Calculated properties

ScSbSeTe2, sheet
functional: optB88-vdW
lowest Γ-point phonon frequency excluding acoustic modes (imaginary reported as negative): 46.66 cm-1

HfTaSi [Pnma]
functional: PET-OMat-S (machine-learned potential)
lowest Γ-point phonon frequency excluding acoustic modes (imaginary reported as negative): 86.50 cm-1

GaTe, ultrathin sheet, both in-plane lattice constants changed by +2.4%
functional: PBE
lowest Γ-point phonon frequency excluding acoustic modes (imaginary reported as negative): 43.07 cm-1

HfSSe [P3m1], (0001) biaxial strain, ε = -1.2%
functional: PBE+D3(BJ)
lowest Γ-point phonon frequency excluding acoustic modes (imaginary reported as negative): 110.8 cm-1